Formula & Space group & System & Theory & Remark & Result \\
\hline
monoclinic ZrO2 & P21/c & N on O's site, on the O site with 3 Zr neighbours at a mean 2.09 Å, net spin 1 μB at charge 0 and 0 μB at charge -1, in a metastable form at charge -1 & HISS & one charge is never the lowest (negative U); the host also self-traps holes; such values missed their lab check & E_em for hole capture at q = -1 (vertical, if radiative) 1.47 eV; E_abs for hole photoemission to the valence band from q = 0 (vertical) 4.00 eV \\
cubic Y₂O₃ & - & vanadium substitutional on yttrium, Y site with 6 O ligands, mean bond length 2.28 Å, net spin moment 1 μB when the charge is +1 and 2 μB when it is 0 & r²SCAN & such energies were too low in their lab check & vertical luminescence energy for conduction-band electron capture, initial defect charge +1 1.36 eV; vertical absorption energy for exciting an electron from the defect at charge 0 to the conduction band 3.49 eV \\
c-Si & - & Zn_Si-Siᵢ associate, overall spin moment 0 μB when the defect charge is +2, 1 μB when it is +1 & r²SCAN & it has rearranged away from the named sites; such energies were too low in their lab check & vertical luminescence energy for conduction-band electron capture, initial defect charge +2 0.75 eV; vertical absorption energy for exciting an electron from the defect at charge +1 to the conduction band 0.77 eV \\
HfZrO₄ & Pc, no. 7 & Au_Hf, overall spin moment 0 μB when the defect charge is -1, 1 μB when it is -2 & HISS & the host also self-traps holes; such values missed their lab check & E_em for hole capture at q = -2 (vertical, if radiative) 2.07 eV; E_abs for hole photoemission to the valence band from q = -1 (vertical) 5.02 eV \\
2H-WSe₂ & - & V_W, spin-polarized, total moment 2 μB at charge state 0 and 3 μB at charge state -1, not the lowest-energy structure but a metastable one at charge state 0 & HSE & the spin is unsure; such energies were too low in their lab check & vertical luminescence energy for conduction-band electron capture, initial defect charge 0 0.92 eV; vertical absorption energy for exciting an electron from the defect at charge -1 to the conduction band 1.12 eV; E_em for hole capture at q = -1 (vertical, if radiative) 0.32 eV; E_abs for hole photoemission to the valence band from q = 0 (vertical) 0.52 eV \\
monoclinic HfO₂ & - & Ti_Hf-Nᵢ associate, overall spin moment 1 μB when the defect charge is 0, 0 μB when it is -1 & HSE & one charge is never the lowest (negative U); such energies were too low in their lab check & vertical luminescence energy for conduction-band electron capture, initial defect charge 0 1.60 eV; vertical absorption energy for exciting an electron from the defect at charge -1 to the conduction band 4.64 eV \\
C & Fd3̄m, no. 227 & B_C-V_C associate, overall spin moment 1 μB when the defect charge is 0, 2 μB when it is -1 & HISS & such values missed their lab check & vertical luminescence energy for conduction-band electron capture, initial defect charge 0 3.69 eV; vertical absorption energy for exciting an electron from the defect at charge -1 to the conduction band 4.07 eV; E_em for hole capture at q = -1 (vertical, if radiative) 1.95 eV; E_abs for hole photoemission to the valence band from q = 0 (vertical) 2.33 eV \\
zinc-blende CdTe & F-43m & Ag on Cd's site, net spin 1 μB at charge 0 and 0 μB at charge -1 & HSE & such energies were too low in their lab check & vertical luminescence energy for conduction-band electron capture, initial defect charge 0 1.28 eV; vertical absorption energy for exciting an electron from the defect at charge -1 to the conduction band 1.42 eV; E_em for hole capture at q = -1 (vertical, if radiative) 0.09 eV; E_abs for hole photoemission to the valence band from q = 0 (vertical) 0.24 eV \\
alpha-Al2O3 & R-3c & Pt on Al's site, net spin 0 μB at charge +1 and 1 μB at charge 0 & DD-r²SCAN & such values missed their lab check & vertical luminescence energy for conduction-band electron capture, initial defect charge +1 3.43 eV; vertical absorption energy for exciting an electron from the defect at charge 0 to the conduction band 6.94 eV; E_em for hole capture at q = 0 (vertical, if radiative) 3.21 eV; E_abs for hole photoemission to the valence band from q = +1 (vertical) 6.72 eV \\
β-Ga₂O₃ & C2/m, no. 12 & N_O-Hᵢ associate, O site type: 3 × Ga at mean 1.91 Å, spin polarization 1 μB at q = +3 and 0 μB at q = +2, metastable minimum used for q = +2 & DD-r²SCAN & the pair isn't bound at some charges; the host also self-traps holes; such values missed their lab check & E_em for hole capture at q = +2 (vertical, if radiative) 0.75 eV; E_abs for hole photoemission to the valence band from q = +3 (vertical) 4.25 eV \\
beta-Si₃N₄ & - & Mg_Si-Si_N associate, N site with 3 Si ligands, mean bond length 1.74 Å, net spin moment 1 μB when the charge is -2 and 0 μB when it is -3 & HISS & the pair isn't bound at some charges; such values missed their lab check & vertical luminescence energy for conduction-band electron capture, initial defect charge -2 0.56 eV; vertical absorption energy for exciting an electron from the defect at charge -3 to the conduction band 2.98 eV; E_em for hole capture at q = -3 (vertical, if radiative) 3.65 eV; E_abs for hole photoemission to the valence band from q = -2 (vertical) 6.07 eV \\
wurtzite AlN & P63mc & Mg on Al's site, net spin 1 μB at charge 0 and 0 μB at charge -1 & r²SCAN & such energies were too low in their lab check & vertical luminescence energy for conduction-band electron capture, initial defect charge 0 4.11 eV; E_abs for hole photoemission to the valence band from q = 0 (vertical) 0.79 eV \\
α-quartz SiO₂ & - & S_O-Sn_Si associate, spin-polarized, total moment 0 μB at charge state +2 and 1 μB at charge state +1, not the lowest-energy structure but a metastable one at charge state +1 & HSE & it has rearranged away from the named sites; one charge is never the lowest (negative U); such energies were too low in their lab check & vertical luminescence energy for conduction-band electron capture, initial defect charge +2 3.84 eV; vertical absorption energy for exciting an electron from the defect at charge +1 to the conduction band 7.36 eV; E_em for hole capture at q = +1 (vertical, if radiative) 0.47 eV; E_abs for hole photoemission to the valence band from q = +2 (vertical) 3.99 eV \\
InGaZnO4 & P2/m & N on O's site next to a vacancy of Zn, with its cations ordered, on the O site with 2 Ga + 2 Zn neighbours at a mean 2.03 Å, net spin 0 μB at charge -1 and 1 μB at charge -2, in a metastable form at charge -1 & HSE & one charge is never the lowest (negative U); a lower electronic state was found; such energies were too low in their lab check & vertical luminescence energy for conduction-band electron capture, initial defect charge -1 1.44 eV; vertical absorption energy for exciting an electron from the defect at charge -2 to the conduction band 2.95 eV; E_em for hole capture at q = -2 (vertical, if radiative) 0.07 eV; E_abs for hole photoemission to the valence band from q = -1 (vertical) 1.58 eV \\
wurtzite GaN & P6₃mc, no. 186 & Taᵢ, overall spin moment 0 μB when the defect charge is +5, 1 μB when it is +4 & r²SCAN & the same atoms are lower as another defect; an unsure charge correction; such energies were too low in their lab check & vertical luminescence energy for conduction-band electron capture, initial defect charge +5 1.45 eV; E_abs for hole photoemission to the valence band from q = +5 (vertical) 0.91 eV \\
4H-SiC & - & Si_C-V_C associate, hexagonal and quasi-cubic C sites, net spin 1 μB at charge +1 and 0 μB at charge 0, metastable configuration at charge +1 & HISS & such values missed their lab check & vertical luminescence energy for conduction-band electron capture, initial defect charge +1 1.44 eV; vertical absorption energy for exciting an electron from the defect at charge 0 to the conduction band 2.77 eV; E_em for hole capture at q = 0 (vertical, if radiative) 0.91 eV; E_abs for hole photoemission to the valence band from q = +1 (vertical) 2.24 eV \\
diamond-cubic Ge & Fd-3m & Al on Ge's site next to S on Ge's site, net spin 0 μB at charge +1 and 1 μB at charge 0 & DD-r²SCAN & depends on the cell's size; such values missed their lab check & vertical luminescence energy for conduction-band electron capture, initial defect charge +1 0.23 eV; vertical absorption energy for exciting an electron from the defect at charge 0 to the conduction band 0.30 eV; E_em for hole capture at q = 0 (vertical, if radiative) 0.40 eV; E_abs for hole photoemission to the valence band from q = +1 (vertical) 0.48 eV \\
cubic BAs & - & Hᵢ, spin-polarized, total moment 1 μB at charge state 0 and 0 μB at charge state -1, not the lowest-energy structure but a metastable one at charge state -1 & DD-r²SCAN & such values missed their lab check & vertical luminescence energy for conduction-band electron capture, initial defect charge 0 0.21 eV; vertical absorption energy for exciting an electron from the defect at charge -1 to the conduction band 0.51 eV; E_em for hole capture at q = -1 (vertical, if radiative) 1.38 eV; E_abs for hole photoemission to the valence band from q = 0 (vertical) 1.67 eV \\
ZB GaAs & - & As_Ga-Hᵢ associate, overall spin moment 1 μB when the defect charge is 0, 0 μB when it is -1 & HSE & one charge is never the lowest (negative U); such energies were too low in their lab check & vertical luminescence energy for conduction-band electron capture, initial defect charge 0 0.16 eV; vertical absorption energy for exciting an electron from the defect at charge -1 to the conduction band 0.37 eV; E_em for hole capture at q = -1 (vertical, if radiative) 0.98 eV; E_abs for hole photoemission to the valence band from q = 0 (vertical) 1.19 eV \\
rutile TiO₂ & P4₂/mnm, no. 136 & Y_Ti, overall spin moment 1 μB when the defect charge is 0, 0 μB when it is -1 & DD-r²SCAN & depends on the cell's size; such values missed their lab check & vertical luminescence energy for conduction-band electron capture, initial defect charge 0 1.74 eV \\
hexagonal La₂O₃ & P3̄m1, no. 164 & Ti_La, overall spin moment 0 μB when the defect charge is +1, 1 μB when it is 0 & HISS & the host also self-traps holes; such values missed their lab check & E_em for hole capture at q = 0 (vertical, if radiative) 2.63 eV; E_abs for hole photoemission to the valence band from q = +1 (vertical) 5.87 eV \\
α-quartz GeO₂ & - & S_O, overall spin moment 1 μB when the defect charge is +1, 0 μB when it is 0 & HISS & the same atoms are lower as another defect; such values missed their lab check & vertical luminescence energy for conduction-band electron capture, initial defect charge +1 3.60 eV; vertical absorption energy for exciting an electron from the defect at charge 0 to the conduction band 5.74 eV; E_em for hole capture at q = 0 (vertical, if radiative) 1.17 eV; E_abs for hole photoemission to the valence band from q = +1 (vertical) 3.31 eV \\
rutile SnO₂ & - & Ca_Sn, spin-polarized, total moment 2 μB at charge state +2 and 3 μB at charge state +1, not the lowest-energy structure but a metastable one at charge state +2 & DD-r²SCAN & may be a broken-symmetry spin state; the spin is unsure; such values missed their lab check & vertical luminescence energy for conduction-band electron capture, initial defect charge +2 2.03 eV; E_abs for hole photoemission to the valence band from q = +2 (vertical) 1.96 eV \\
zincite (ZnO) & - & Ru_Zn, spin-polarized, total moment 0 μB at charge state +2 and 1 μB at charge state +1, not the lowest-energy structure but a metastable one at charge state +1 & DD-r²SCAN & a lower electronic state was found; such values missed their lab check & vertical luminescence energy for conduction-band electron capture, initial defect charge +2 0.07 eV; vertical absorption energy for exciting an electron from the defect at charge +1 to the conduction band 2.55 eV; E_em for hole capture at q = +1 (vertical, if radiative) 0.80 eV; E_abs for hole photoemission to the valence band from q = +2 (vertical) 3.28 eV \\
periclase (MgO) & - & vanadium substitutional on magnesium, overall spin moment 0 μB when the defect charge is +3, 1 μB when it is +2 & r²SCAN & such energies were too low in their lab check & vertical luminescence energy for conduction-band electron capture, initial defect charge +3 4.46 eV; E_abs for hole photoemission to the valence band from q = +3 (vertical) 1.23 eV \\
zircon-type ZrSiO₄ & - & V_Zr, overall spin moment 2 μB when the defect charge is +2, 1 μB when it is +1 & HISS & such values missed their lab check & vertical luminescence energy for conduction-band electron capture, initial defect charge +2 4.43 eV; E_abs for hole photoemission to the valence band from q = +2 (vertical) 2.99 eV \\
hafnon (HfSiO₄) & - & Mn_Hf, overall spin moment 5 μB when the defect charge is +2, 4 μB when it is +1 & r²SCAN & the spin is unsure; one charge would lose its carrier to a band; such energies were too low in their lab check & vertical luminescence energy for conduction-band electron capture, initial defect charge +2 5.29 eV; E_abs for hole photoemission to the valence band from q = +2 (vertical) 0.70 eV \\